DFT results

PrBi2O4I (P4/mmm) by MACE-MPA-0 (machine-learned potential) -> ΔE_f -2.04 eV/atom
YLi2B2C (I4/mmm) by AM05 -> ΔE_f -0.13 eV/atom